Calculated properties

Formula, Functional, Remark, "H2 dissociation barrier standard deviation (lowest single hop to M–H + OH, over sites next to voids, defect charge 0) [eV]", Standard deviation σ over sites neighbouring voids of the smallest energy barrier for H2 to reach another site in one jump in the 0 charge state [eV]
an interstitial H2 molecule in amorphous In-Ga-Zn oxide (In:Ga:Zn = 2:1:3), DD-PBE0, a learned potential made the glass; not checked against measurements, 0.17, 0.37
an interstitial H2 molecule in amorphous In-Zn oxide (In:Zn = 1:2), HISS, a learned potential made the glass; not checked against measurements, 0.08, 0.22
interstitial molecular H2 in amorphous In-Ga-Zn-O with In:Ga:Zn of 1:2:1, HISS, a learned potential made the glass; not checked against measurements, 0.27, 0.49
interstitial molecular H2 in amorphous indium gallium oxide (In:Ga = 3:1), hybrid DFT (HSE06), a learned potential made the glass; not checked against measurements, 0.14, 0.65
an interstitial H2 molecule in amorphous In-Zn oxide (In:Zn = 1:1), DFT (r2SCAN), a learned potential made the glass; not checked against measurements, 0.18, 0.34
an interstitial H2 molecule in amorphous In-Zn oxide (In:Zn = 1:5), hybrid DFT (HSE06), a learned potential made the glass; not checked against measurements, 0.22, 0.15